crystal	space group	theory	result
NiPd5In2Sn4	Immm	r²SCAN	mean bond length at the Pd site for 10-fold coordination 2.778 Å
Pd3PtSn4	Pm	r²SCAN	mean bond length at the Pd site for 10-fold coordination 2.910 Å; mean bond length at the Pt site for 10-fold coordination 2.909 Å